Simulation summary

Task: estimate the r2SCAN-D4/SMD//B3LYP-D4 result for peracetic acid (PAA) oxidation of the Si–Si bond of the Si model cluster SiF$_{3}$–Si(SiH$_{3}$)$_{3}$ in aqueous solution (multistep oxidation in 1 M etchant with 3 extra explicit solvent waters) (remark: this method missed its lab check).
Answer: G(reactant complex) − G(separated reactants) at 25 °C 24.6 kJ mol⁻¹, free energy of TS1 (Si–O formation with H transfer) relative to the isolated reactants at 25 °C 29.3 kJ mol⁻¹, Gibbs free energy of the intermediate (adduct) relative to the separated reactants at 25 °C 7.8 kJ mol⁻¹, ΔG(TS2) vs. separated reactants (Si–O formation, Si–Si and O–O scission, H transfer, 25 °C) 2.1 kJ mol⁻¹ and relative free energy of the product complex (PC) at 25 °C, with the sum of the isolated reactants set to zero -477.3 kJ mol⁻¹

Task: estimate the LC-ωPBE-D3(BJ)/SMD//B3LYP-D4 result for the aqueous cleavage of the Sn-O bond of Sn(CH3)(OH)2-OSn(OH)2CH3 (a cluster model of a tin-oxo resist) by H2PO4⁻ (3 additional explicit H₂O, etchant at 1 mol L⁻¹, path starting with binding of the new group at the metal center) (remark: this method missed its lab check; includes the metal's uptake of water; the metal may hold too few waters; forms with a further bridge, which can be much lower, were left out).
Answer: G(reactant complex) − G(separated reactants) at 25 °C -18.1 kJ mol⁻¹, ΔG of the first intermediate (bond unbroken, new non-aqua ligand on the metal) vs. separated reactants at 25 °C -46.0 kJ mol⁻¹, relative Gibbs energy ΔG of INT2 (bond uncleaved, incoming non-water group bound to the metal, 25 °C, separated reactants as zero) -28.0 kJ mol⁻¹, Gibbs free energy change from the isolated reactants to transition state 3 (tin–oxygen bond scission) at 25 °C -9.1 kJ mol⁻¹ and relative free energy of the product complex (PC) at 25 °C, with the sum of the isolated reactants set to zero -14.6 kJ mol⁻¹

Q: What does r2SCAN-D4/SMD//B3LYP-D4 give for the aqueous cleavage of the Si-O bond of SiF3-OSO2OH (a cluster model of SiO2 in sulfuric acid) by HF with H3O⁺ (reactants plus 3 explicit H2O, preformed etchant complex conc. 1 M, associative mechanism) (remark: this method missed its lab check)?
A: The G(reactant complex) − G(separated reactants) at 25 °C is -10.0 kJ mol⁻¹, the free energy of TS1 (Si–F formation with H transfer) relative to the isolated reactants at 25 °C is 7.3 kJ mol⁻¹, the Gibbs free energy of the intermediate (adduct) relative to the separated reactants at 25 °C is -19.6 kJ mol⁻¹ and the relative free energy of the product complex (PC) at 25 °C, with the sum of the isolated reactants set to zero is -32.7 kJ mol⁻¹.

Q: What does ωB97M-V/SMD//B3LYP-D4 give for ethylenediamine-assisted hydrolysis of the Si–O bond in Si(OH)$_{2}$F-OSiH$_{3}$ (SiO$_{2}$ cluster model) in aqueous solution (microsolvated by 3 extra waters, 1 mol/L etchant, associative route) (remark: this method missed its lab check)?
A: The G(reactant complex) − G(separated reactants) at 25 °C is -7.1 kJ mol⁻¹, the ΔG$_{TS1}$ vs. isolated reactants (Si–O bond making plus 2 H transfers, T = 25 °C) is 34.3 kJ mol⁻¹, the Gibbs free energy of the intermediate (adduct) relative to the separated reactants at 25 °C is -1.1 kJ mol⁻¹, the G$_{rel}$(TS2) at 25 °C (Si–O bond rupture, isolated reactants = 0) is 29.3 kJ mol⁻¹ and the relative free energy of the product complex (PC) at 25 °C, with the sum of the isolated reactants set to zero is 1.7 kJ mol⁻¹.

Task: estimate the r2SCAN-D4/SMD//B3LYP-D4 result for the splitting of the silicon model compound SiF$_{3}$-SiH$_{3}$ at the Si-Si bond by the F⁻ anion in water (microsolvated by 3 extra waters, 1 mol/L etchant, associative route) (remark: this method missed its lab check).
Answer: G(reactant complex) − G(separated reactants) at 25 °C 38.5 kJ mol⁻¹, Gibbs free energy of the first intermediate (adduct) relative to the separated reactants at 25 °C -23.0 kJ mol⁻¹, relative free energy of TS2 at 25 °C (Si-O bond formation, separated reactants taken as zero) -4.7 kJ mol⁻¹, relative free energy at 25 °C of the adduct formed as the second intermediate, with the sum of the isolated reactants set to zero -13.1 kJ mol⁻¹, Gibbs energy of the third transition state relative to the separated reactants (Si-Si breaks and 2 H transfers, 25 °C) 43.9 kJ/mol and relative free energy of the product complex (PC) at 25 °C, with the sum of the isolated reactants set to zero -136.8 kJ mol⁻¹

Task: estimate the LC-ωPBE-D3(BJ)/SMD//B3LYP-D4 result for the aqueous cleavage of the Si-Si bond of Si(SiH3)2(OH)-SiH3 (a cluster model of silicon) by acid hydrolysis with H3O⁺ (3 further explicit waters, etchant at 1 mol/L, direct path with no adduct) (remark: this method missed its lab check; probably too high, as the hydronium must stay beside the bond).
Answer: G(reactant complex) − G(separated reactants) at 25 °C 27.9 kJ mol⁻¹, ΔG‡ relative to separated reactants (Si-O forming, Si-Si breaking, 3 H transfers, 25 °C) 174.2 kJ mol⁻¹ and relative free energy of the product complex (PC) at 25 °C, with the sum of the isolated reactants set to zero -35.9 kJ mol⁻¹

Task: estimate the LC-ωPBE-D3(BJ)/SMD//B3LYP-D4 result for the aqueous oxidation of the Ge-Ge bond of Ge(OH)3-GeH3 (a cluster model of germanium) by H2O2 (3 further explicit waters, etchant at 1 mol/L, multistep oxidation) (remark: this method missed its lab check).
Answer: G(reactant complex) − G(separated reactants) at 25 °C 23.1 kJ mol⁻¹, Gibbs free energy of the intermediate (adduct) relative to the separated reactants at 25 °C 89.6 kJ mol⁻¹, TS2 free energy at 25 °C referenced to infinitely separated reactants (Ge-O bond making, Ge-Ge and O-O bond breaking) 147.6 kJ mol⁻¹ and relative free energy of the product complex (PC) at 25 °C, with the sum of the isolated reactants set to zero -346.1 kJ mol⁻¹

Task: estimate the PBE0-D3(BJ)/SMD//B3LYP-D4 result for the aqueous cleavage of the Ti-N bond of Ti(OOH)(OH)2-NHTi(OH)3 (a cluster model of titanium nitride in peroxide) by F⁻ (3 additional explicit H₂O, etchant at 1 mol L⁻¹, path starting with binding of the new group at the metal center) (remark: this method missed its lab check; includes the metal's uptake of water; the metal may hold too few waters; forms with a further bridge, which can be much lower, were left out).
Answer: G(reactant complex) − G(separated reactants) at 25 °C 16.6 kJ mol⁻¹, Gibbs free energy change at 25 °C from the separated reactants to transition state 1 (Ti-F bond-forming step) 36.5 kJ mol⁻¹, ΔG of the intermediate vs. separated reactants (bond intact, new ligand other than H2O on the metal, 25 °C) -17.6 kJ mol⁻¹, G$_{rel}$(TS2) at 25 °C (Ti–N bond rupture, isolated reactants = 0) 7.2 kJ mol⁻¹ and relative free energy of the product complex (PC) at 25 °C, with the sum of the isolated reactants set to zero -54.4 kJ mol⁻¹

Q: What does LC-ωPBE-D3(BJ)/SMD//B3LYP-D4 give for the Si–O bond-breaking reaction between H$_{3}$PO$_{4}$ and Si(OH)$_{3}$-OH with participation of H$_{3}$O⁺ under aqueous conditions (reactants plus 3 explicit H2O, preformed etchant complex conc. 1 M, associative mechanism) (remark: this method missed its lab check)?
A: The G(reactant complex) − G(separated reactants) at 25 °C is 14.6 kJ mol⁻¹, the Gibbs free energy of the intermediate (adduct) relative to the separated reactants at 25 °C is 42.0 kJ mol⁻¹, the G$_{rel}$(TS2) at 25 °C (Si–O bond rupture, isolated reactants = 0) is 49.1 kJ mol⁻¹ and the relative free energy of the product complex (PC) at 25 °C, with the sum of the isolated reactants set to zero is 13.5 kJ mol⁻¹.

Q: What does ωB97M-V/SMD//B3LYP-D4 give for Si–C bond cleavage in the SiC or SiCO cluster model SiF$_{3}$-CH(SiH$_{3}$)$_{2}$ by OH⁻ in aqueous solution (microsolvated by 3 extra waters, 1 mol/L etchant, associative route) (remark: this method missed its lab check)?
A: The G(reactant complex) − G(separated reactants) at 25 °C is 31.7 kJ mol⁻¹, the Gibbs free energy of the first intermediate (adduct) relative to the separated reactants at 25 °C is -65.4 kJ mol⁻¹, the Gibbs energy of the second transition state relative to the separated reactants (Si-C breaks, 25 °C) is 60.4 kJ/mol, the G(INT2) − G(separated reactants) at 25 °C (bond broken, new group on the center) is 45.2 kJ mol⁻¹ and the relative free energy of the product complex (PC) at 25 °C, with the sum of the isolated reactants set to zero is -146.5 kJ mol⁻¹.

Q: What does LC-ωPBE-D3(BJ)/SMD//B3LYP-D4 give for the cleavage of the Sn–O bond of the tin silicate cluster model Sn(OH)$_{3}$-OSi(OH)$_{3}$ by HF$_{2}$⁻ in water (3 additional explicit H₂O, etchant at 1 mol L⁻¹, path starting with binding of the new group at the metal center) (remark: this method missed its lab check; includes the metal's uptake of water; the metal may hold too few waters; forms with a further bridge, which can be much lower, were left out)?
A: The G(reactant complex) − G(separated reactants) at 25 °C is -47.4 kJ mol⁻¹, the Gibbs free energy change at 25 °C from the separated reactants to transition state 1 (Sn-F bond-forming step) is -10.8 kJ mol⁻¹, the ΔG of the first intermediate (bond unbroken, new non-aqua ligand on the metal) vs. separated reactants at 25 °C is -75.2 kJ mol⁻¹, the relative free energy of TS2 at 25 °C (Sn-F bond formation, separated reactants taken as zero) is -26.3 kJ mol⁻¹, the relative Gibbs energy ΔG of INT2 (bond uncleaved, incoming non-water group bound to the metal, 25 °C, separated reactants as zero) is -90.6 kJ mol⁻¹ and the free energy of the third transition state (2 hydrogen transfers) relative to the isolated reactants at 25 °C is -64.2 kJ mol⁻¹.

Task: estimate the ωB97M-V/SMD//B3LYP-D4 result for the reaction of the F⁻ anion with Si(OSiH$_{3}$)$_{2}$(OH)–OSiH$_{3}$ (model compound for SiO$_{2}$) that cleaves the Si–O linkage in water (microsolvated by 3 extra waters, 1 mol/L etchant, associative route) (remark: this method missed its lab check).
Answer: G(reactant complex) − G(separated reactants) at 25 °C 20.8 kJ mol⁻¹, Gibbs free energy change at 25 °C from the separated reactants to transition state 1 (Si-F bond-forming step) 31.4 kJ mol⁻¹, Gibbs free energy of the intermediate (adduct) relative to the separated reactants at 25 °C 22.8 kJ mol⁻¹, G$_{rel}$(TS2) at 25 °C (Si–O bond rupture, isolated reactants = 0) 73.8 kJ mol⁻¹ and relative free energy of the product complex (PC) at 25 °C, with the sum of the isolated reactants set to zero 31.3 kJ mol⁻¹

Q: What does LC-ωPBE-D3(BJ)/SMD//B3LYP-D4 give for the oxidation by H$_{2}$O$_{2}$(aq) combined with H$_{3}$O⁺ of the germanium-silicon bond in the GeH$_{2}$(SiH$_{3}$)-SiH$_{3}$ cluster used to model SiGe (extra explicit H2O: 3, etchant: 1 M and preassociated, oxidation: single-step) (remark: this method missed its lab check)?
A: The G(reactant complex) − G(separated reactants) at 25 °C is 20.8 kJ mol⁻¹, the Gibbs energy of the transition state relative to the separated reactants (Ge-O forms, Si-O forms, Ge-Si breaks, O-O breaks and 2 H transfers, 25 °C) is 166.1 kJ/mol and the relative free energy of the product complex (PC) at 25 °C, with the sum of the isolated reactants set to zero is -403.6 kJ mol⁻¹.

Q: What does PBE0-D3(BJ)/SMD//B3LYP-D4 give for the aqueous cleavage of the Si-N bond of Si(NH2)3-NHBH2 (a cluster model of SiBN) by water (helped by H3PO4) (3 further explicit waters, etchant at 1 mol/L) (remark: this method missed its lab check)?
A: The G(reactant complex) − G(separated reactants) at 25 °C is -18.5 kJ mol⁻¹ and the relative free energy of the product complex (PC) at 25 °C, with the sum of the isolated reactants set to zero is -100.1 kJ mol⁻¹.

Q: What does r2SCAN-D4/SMD//B3LYP-D4 give for the scission by HF(aq) with HCl(aq) of the Si–N bond in the Si(NHSiH$_{3}$)$_{3}$-NH$_{2}$ cluster model of SiN_x (reactants plus 3 explicit H2O, preformed etchant complex conc. 1 M, associative mechanism) (remark: this method missed its lab check)?
A: The G(reactant complex) − G(separated reactants) at 25 °C is -31.0 kJ mol⁻¹, the free energy of TS1 (Si–F formation with H transfer) relative to the isolated reactants at 25 °C is -10.3 kJ mol⁻¹, the Gibbs free energy of the first intermediate (adduct) relative to the separated reactants at 25 °C is -59.7 kJ mol⁻¹, the relative free energy at 25 °C of the adduct formed as the second intermediate, with the sum of the isolated reactants set to zero is -74.1 kJ mol⁻¹, the Gibbs free energy change from the isolated reactants to transition state 3 (silicon–nitrogen bond scission) at 25 °C is -33.9 kJ mol⁻¹ and the relative free energy of the product complex (PC) at 25 °C, with the sum of the isolated reactants set to zero is -108.1 kJ mol⁻¹.

Q: What does r2SCAN-D4/SMD//B3LYP-D4 give for the aqueous cleavage of the Si-O bond of Si(OH)-O at a corner of the prism Si6O9, on the edge between its two triangles, whose other corners bear H (a cluster model of SiO2) by H3PO4 (microsolvated by 3 extra waters, 1 mol/L etchant, associative route) (remark: this method missed its lab check)?
A: The G(reactant complex) − G(separated reactants) at 25 °C is 10.3 kJ mol⁻¹, the Gibbs free energy change at 25 °C from the separated reactants to transition state 1 (Si-O bond-forming step) is 50.1 kJ mol⁻¹, the Gibbs free energy of the intermediate (adduct) relative to the separated reactants at 25 °C is 37.4 kJ mol⁻¹, the G$_{rel}$ of the second TS (Si–O bond rupture with 2 H transfers, 25 °C, isolated reactants = 0) is 78.0 kJ mol⁻¹ and the relative free energy of the product complex (PC) at 25 °C, with the sum of the isolated reactants set to zero is 14.5 kJ mol⁻¹.